Computed values

| Crystal | Space group | Case | Method | Remark | Result |
|---|---|---|---|---|---|
| rock-salt cadmium(II) selenide | - | -2.4% biaxial strain in the (110) plane | DFT (PBEsol) | - | lowest optical-branch frequency at the BZ center (negative for an imaginary mode) 93.95 1/cm |
| Pt₂Cu₂AsPS₄ | Cm, monoclinic | at 8 GPa | DFT (PBEsol) | - | lowest optical-branch frequency at the BZ center (negative for an imaginary mode) 82.77 1/cm |
| InGaSeTe | P3m1, trigonal | -1.5% biaxial strain in the (0001) plane, other dimensions held | r2SCAN+D3(BJ) | - | lowest optical-branch frequency at the BZ center (negative for an imaginary mode) 17.24 1/cm |
| H₂InCl₅ | P1, triclinic | - | PET-OMAD-S+D3(BJ) (machine-learned potential) | - | lowest optical-branch frequency at the BZ center (negative for an imaginary mode) 50.30 1/cm |
| WO₂ (tungsten(IV) oxide) | Fm-3m, cubic | -1% biaxial strain in the (001) plane | PET-MAD-S 1.6 (machine-learned potential) | - | lowest optical-branch frequency at the BZ center (negative for an imaginary mode) 417.0 1/cm |
| NaLiSeO₄ | I-4, tetragonal | - | MACE-MPA-0 (machine-learned potential) | - | lowest optical-branch frequency at the BZ center (negative for an imaginary mode) 114.6 1/cm |
| Mn₂CoIn | F-43m, cubic | - | HISS | not the ground state; doubtful | lowest optical-branch frequency at the BZ center (negative for an imaginary mode) 131.0 1/cm |
| MgHg₃Te₄ | Amm2, orthorhombic | on the lattice of CdHg3Te4 | DFT (PBEsol) | - | lowest optical-branch frequency at the BZ center (negative for an imaginary mode) 17.63 1/cm |
| MgHf₂O₅ | Cmcm, orthorhombic | - | DFT (PBEsol) | - | lowest optical-branch frequency at the BZ center (negative for an imaginary mode) 65.42 1/cm; average ε_∞ 3.832; average κ_L at 300 K 10.27 W m-1 K-1; Tr(κ_L)/3 at 300 K with zero isotopic mass variance 10.31 W m-1 K-1; directionally averaged long-wavelength refractive index 1.958 |
| Ba₂ZnCd | Fm-3m, cubic | - | DFT (r2SCAN) | - | lowest optical-branch frequency at the BZ center (negative for an imaginary mode) 53.62 1/cm |
| Y3Sb2Te | P-3m1 | - | hybrid DFT (HSE06) | - | lowest optical-branch frequency at the BZ center (negative for an imaginary mode) 80.66 1/cm |
| full-Heusler TiPd₂Sn | - | - | hybrid DFT (HSE06) | - | lowest optical-branch frequency at the BZ center (negative for an imaginary mode) 94.82 1/cm |